DFT results

| Formula | Symmetry | System | Theory | Result |
|---|---|---|---|---|
| PZO | Amm2 | vacancy on the O sublattice (V_O) | r2SCAN, against HSE06's band edges | O vacancy's donor level below the conduction-band bottom 0.86 eV; defect's deepest level, from the nearer band edge 0.86 eV; defect's acceptor level, above the valence-band top 3.48 eV |
| LaBiO3 (lanthanum bismuth oxide) | R3c | vacancy on the O sublattice (V_O) | r2SCAN, against HSE06's band edges | O vacancy's donor level below the conduction-band bottom 1.98 eV; defect's deepest level, from the nearer band edge 1.98 eV; defect's acceptor level, above the valence-band top 2.97 eV |
| calcium ferrite-type CaAl2O4 | Pnma | O vacancy | r2SCAN, against HSE06's band edges | O vacancy's donor level below the conduction-band bottom 2.47 eV; defect's deepest level, from the nearer band edge 3.17 eV |
| La2MgGeO6 | R-3 | O vacancy | r2SCAN, against HSE06's band edges | O vacancy's donor level below the conduction-band bottom 2.66 eV; defect's deepest level, from the nearer band edge 2.66 eV; defect's acceptor level, above the valence-band top 5.37 eV |
| Rb3InO3 (rubidium indium oxide) | P21/c | vacancy on the O sublattice (V_O) | r2SCAN, against HSE06's band edges | O vacancy's donor level below the conduction-band bottom 1.49 eV; defect's deepest level, from the nearer band edge 1.49 eV |
| Ca6HfO8 (calcium hafnium oxide) | Fm-3m | vacancy on the O sublattice (V_O) | r2SCAN, against HSE06's band edges | O vacancy's donor level below the conduction-band bottom 1.62 eV; defect's deepest level, from the nearer band edge 2.69 eV |